Computed values

CoBiAsO5 (P-1), Mg substituting for Bi, 1 in 4 by DFT-PBEsol -> M<sub>tot</sub> per cell 11 μB, max. atomic spin moment m<sub>s</sub> 2.564 μB
Al3 Co2 Ir1 (P4/mmm, no. 123), In replacing Ir, 1 in every 4 substituted by DFT-r2SCAN (remark: doubtful) -> M<sub>tot</sub> per cell 4.808 μB